SnSi3 (P-4m2)
functional: PBE
volume: 23.9 A^3/atom

WSiC2 (P63mc), -1% biaxial strain in the (0001) plane
functional: PBE
DOS near EF (about ±0.2 eV): 0.387 states/eV per atom
elastic strain energy: 3.729 meV atom⁻¹
average in-plane stress (σxx + σyy)/2 (tensile > 0): -5.091 GPa